the Hf-Zr-Pt-Ga compound HfZrPt2Ga4 (No. 38) (under an applied pressure of 16 GPa) was studied in DFT-r2SCAN, where its lattice parameter a equals 6.172 Å, its unit cell dimension b equals 4.143 Å, its c-axis length equals 9.592 Å, its crystallographic density Dx equals 12.71 g cm⁻³, its mean nearest-neighbour (NN) spacing equals 2.519 Å and its minimum first-shell coordination distance d_min of Zr equals 2.748 Å.
Within DFT-r2SCAN, Na2CdTe2 (sodium cadmium telluride) (No. 156) is found to have a lattice thermal conductivity at 300 K, averaged over x, y and z of 1.047 W/(m·K), a κL perpendicular to c at 300 K of 1.239 W/(m·K), a c-axis lattice thermal conductivity at 300 K of 0.664 W/(m·K) and a directionally averaged lattice thermal conductivity at 300 K without isotope scattering of 1.053 W/(m·K).
Within HISS, Ga2Al3As4P (No. 160) is found to have a calculated energy band gap of 2.11 eV.
Within PET-MAD-S 1.6 (machine-learned potential), Al3GaN2AsSb (Pmm2) is found to have a maximum phonon frequency at Γ (simulation cell) of 762.6 cm⁻¹.
Within PET-MAD-S 1.6 (machine-learned potential), Ca4Cu3AuGa2 (Cm) (+2% biaxial strain in the (001) plane, other dimensions held) (remark: without LO-TO splitting) is found to have a maximum zone-center phonon frequency (no LO-TO splitting) of 206 cm⁻¹.
Ga3Al2As5 (gallium aluminum arsenide) (No. 44) was studied in DFT-HSE06, where its calculated energy band gap equals 1.92 eV. Experimentally, Al0.40Ga0.60As (alloy, F-43m) has a band gap of 1.92 eV (film, 296 K, band-edge photoluminescence peak energy, composition by AES).
the Ti-Rh-Cu compound Ti4RhCu3 (No. 99) was studied in LAK (remark: doubtful: it includes the strain energy of another functional's geometry), where its formation energy from the elements equals -0.23 eV per atom.
Mo4N3 (molybdenum nitride) (No. 139) was studied in r2SCAN+SOC, where its volume equals 11.0 Å³ per atom.
Within rSCAN, Sc3IrIn2Al3 (P-62m) is found to have a density of states within about 0.2 eV of the Fermi energy of 0.362 states/eV per atom.
TiF (R-3m) (+2% biaxial strain in the (0001) plane) was studied in r2SCAN+D3(BJ), where its volume equals 13.2 Å³ per atom.
SbAlPAs (R3m) was studied in MS-PBEl, where its density of states within about 0.2 eV of the Fermi energy equals 0.413 states/eV per atom.
Within evGW0@r2SCAN, CsK4CuO2S (No. 123) (fixed RbK4CuO2S cell) is found to have a calculated energy band gap of 2.86 eV.